First-principles data

Formula	Space group	Case	Method	Remark	Result
trigonal ordered MoS0.5Te1.5	P3m1	V_{Te}⁰ (site 4 of 6), 36-atom cell	TM	doubtful	total magnetic moment per cell 0.125 μ_B; maximum site-projected spin moment 0.043 μ_B
rhombohedral MgMnC2O6	R-3	-	r2SCAN+rVV10	-	maximum site-projected spin moment 4.453 μ_B
monoclinic ordered Ge0.75Si0.25	C2	Al_{Si} (next to 3 Ge and 1 Si), 1 in 6	OFR2	doubtful: it includes the strain energy of another functional's geometry	substitution energy 0.45 eV
orthorhombic MgHg2SSe2(010) surface	Cmc2_1	10.9 Å film	HSE12	-	computed energy band gap 2.09 eV
TaNbTe8	P422	-	PBEsol0	-	computed energy band gap 0.00 eV
tetragonal Hf6MoAl(100) surface	I4/mmm	4.5 Å film	DFT-HSE06	doubtful: it includes the strain energy of another functional's geometry	γ_surf 1.75 J/m²
HfTaN	P4/nmm	(100) surface, 8.2 Å film	DFT-r2SCAN	-	average DOS within approximately ±0.2 eV of the Fermi level 0.624 states/eV per atom
orthorhombic Ni4Cu3Al	Pmm2	Ni_{Cu}⁰ (site 2 of 3), 32-atom cell	DFT-HSE06	-	average DOS within approximately ±0.4 eV of the Fermi level 0.484 states/eV per atom
monoclinic In6PSb5(100) surface	C2/m	12.9 Å film	SG4	-	work function φ 4.42 eV
trigonal Pd2AuTe6	P-31m	Pd_{Te}⁰, 27-atom cell	DFT-r2SCAN	-	average nearest-neighbor outward relaxation at the defect site -0.104 Å; maximum change in position of a host atom 0.426 Å
Cd2HgSe2Te	Cm	-	r2SCAN+D3(BJ)-ATM	-	computed direct band gap 0.386 eV
hexagonal Zr4ZnInC2	P-6m2	-	PET-OMat-S (machine-learned potential)	-	elastic modulus C44 46.60 GPa; Poisson's ratio (Voigt–Reuss–Hill average) 0.254; vL (polycrystal) 5.310 km/s; transverse elastic wave velocity in the polycrystal 3.049 km/s; θD from elastic constants 385.9 K